Simulation summary

At the r2SCAN level, tetragonal LaTaNbRu₃ (I4/mmm) shows an enthalpy of formation of -0.3 eV per atom.

At the r2SCAN level, tetragonal SrCu₂O₂ (I4₁/amd) (under uniaxial strain of -2% in the [001] direction) shows an average transverse strain of 1.079 %.

At the HSE06 level, trigonal Co₂AlGe₂ (P3̄m1) (under biaxial strain of +2% in the (0001) plane) shows a wavenumber of the lowest-lying optical phonon at the Brillouin zone centre (negative if imaginary) of 128.5 cm-1.

According to r2SCAN, orthorhombic SiGeO₄ (P222₁) (2/2 superlattice) has an average distance d_avg from Ge to the 4 nearest atoms of 1.738 angstrom.

At the PBEsol level, hexagonal LaIrZn (P6̄m2) (remark: without LO-TO splitting) shows a top zone-centre optical mode of 221 cm-1.

At the CHGNet 0.3.0 (machine-learned potential) level, Hf3CO2 (Immm) (+2% biaxial strain in the (001) plane, other dimensions held) shows an E_strained − E_unstrained of 11.88 meV per atom and a mean in-plane normal stress in the tension-positive convention of 7.644 GPa.

According to r2SCAN, AgCu2Sn4 (R-3m) (remark: without LO-TO splitting) has a top zone-centre optical mode of 169 cm-1.

According to r2SCAN, orthorhombic K₂CuI (Cmcm) (remark: without LO-TO splitting) has a top zone-centre optical mode of 212 cm-1.